1. amorphous InGaZnO<sub>4</sub> quenched at 3 K/ps, O atom (bonded to 2 In, 1 Ga and 1 Zn; 2.90 Å from the defect) at interstitial H (charge -1; as a hydroxyl; nearest metals Ga at 2.2 Å, In at 2.5 Å, Zn at 2.6 Å, Ga at 2.7 Å and Ga at 2.8 Å): r²SCAN (remark: not checked against measurements; a learned potential made the glass; it may ionize in a larger cell; metals trap two of the electrons, and in HSE06 such forms are almost never as stable as charge +1; includes a lasting rearrangement of the glass; without the cell's charged background, about 0.2 eV higher per unit of positive charge; with the core hole its sign may differ) initial-state O 1s binding-energy shift (relative to its element's mean in the defect-free film) -0.07 eV, initial-state O 1s binding-energy shift (relative to the same atom without the defect) 0.37 eV